* ordered Sc0.5Al0.5N [R3m], -3% biaxial strain in the (11-20) plane, other dimensions held: DFT-r2SCAN ΔE vs. the undeformed cell 31.39 meV atom⁻¹, half-trace of the in-plane stress tensor (compression negative) -13.83 GPa
* GaAl2As2Sb [I-4m2], +0.75% uniaxial strain along [100]: DFT-PBEsol ΔE vs. the undeformed cell 0.392 meV atom⁻¹, stress along the uniaxial loading direction (positive for tension) 0.700 GPa
* magnesium zinc oxide Mg5ZnO6 [R32], -0.5% biaxial strain in the (0001) plane: OFR2 ΔE vs. the undeformed cell 0.514 meV atom⁻¹, half-trace of the in-plane stress tensor (compression negative) -1.370 GPa
* beta-TeO3, -1.5% biaxial strain in the (11-20) plane: optB88-vdW ΔE vs. the undeformed cell 4.761 meV atom⁻¹, half-trace of the in-plane stress tensor (compression negative) -3.982 GPa
* ScInN2 [R-3m], +1.6% biaxial strain in the (0001) plane: DFT-PBEsol ΔE vs. the undeformed cell 7.963 meV atom⁻¹, half-trace of the in-plane stress tensor (compression negative) 6.631 GPa
* BeZn3Te4 [I-42m], -2% biaxial strain in the (001) plane: PET-OMAD-S+D3(BJ) (machine-learned potential) ΔE vs. the undeformed cell 5.022 meV atom⁻¹, half-trace of the in-plane stress tensor (compression negative) -1.600 GPa
* chalcopyrite MgSiP2, +2% uniaxial strain along [110], other dimensions held: SevenNet-0 (machine-learned potential) ΔE vs. the undeformed cell 2.912 meV atom⁻¹, stress along the uniaxial loading direction (positive for tension) 2.169 GPa
* Mo3AlGa2Sb3 [Fmm2], -2.4% biaxial strain in the (100) plane: PET-OMAD-S (machine-learned potential) ΔE vs. the undeformed cell 23.95 meV atom⁻¹, half-trace of the in-plane stress tensor (compression negative) -10.18 GPa
* 3C-SiC [F-43m], +1% biaxial strain in the (110) plane: Tersoff (force field) ΔE vs. the undeformed cell 3.435 meV atom⁻¹, half-trace of the in-plane stress tensor (compression negative) 5.534 GPa
* ordered Cs0.2K0.8H [C2/m], -0.5% biaxial strain in the (001) plane: MACE-MPA-0 (machine-learned potential) ΔE vs. the undeformed cell 0.142 meV atom⁻¹, half-trace of the in-plane stress tensor (compression negative) -0.191 GPa
* barium copper oxide BaCu2O2 [I41/amd], +4.5% shear strain between [100] and [001]: PET-OMat-S (machine-learned potential) ΔE vs. the undeformed cell 1.775 meV atom⁻¹, shear stress 0.794 GPa
* chalcopyrite MgSiAs2 [I-42d], -1% biaxial strain in the (110) plane: DFT-r2SCAN ΔE vs. the undeformed cell 1.652 meV atom⁻¹, half-trace of the in-plane stress tensor (compression negative) -1.111 GPa
* In4P2AsSb [P3m1], -3% biaxial strain in the (0001) plane, other dimensions held: GFN1-xTB (tight binding) ΔE vs. the undeformed cell 21.91 meV atom⁻¹, half-trace of the in-plane stress tensor (compression negative) -4.365 GPa
* Ga3AlP2As2 [P3m1], +2.4% uniaxial strain along [1-100], other dimensions held: optB88-vdW ΔE vs. the undeformed cell 5.054 meV atom⁻¹, stress along the uniaxial loading direction (positive for tension) 3.107 GPa
* rock-salt CsF [Fm-3m], +0.75% biaxial strain in the (001) plane: PET-MAD-S 1.6 (machine-learned potential) ΔE vs. the undeformed cell 0.533 meV atom⁻¹, half-trace of the in-plane stress tensor (compression negative) 0.402 GPa
* Pb3ZnSTe2Se [Pm], -1.2% uniaxial strain along [001]: DFT-r2SCAN ΔE vs. the undeformed cell 0.377 meV atom⁻¹, stress along the uniaxial loading direction (positive for tension) -0.322 GPa